Simulation summary

compound & space group & system & theory & shortest distance between the two Y atoms [Å] \\
\hline
YHf5In8 & Cm & middle pair & DFT-r2SCAN & 4.080 \\
yttrium indium phosphide YIn$_{7}$P$_{8}$ & Fmmm & close dopant pair & DFT-r2SCAN & 3.987 \\
Y2Nb16C9 & C2/m & middle pair & DFT-r2SCAN & 4.303 \\
YZr$_{5}$Ti$_{6}$Ir$_{6}$ intermetallic & P$\bar{1}$ & long dopant–dopant distance & DFT-r2SCAN & 6.073 \\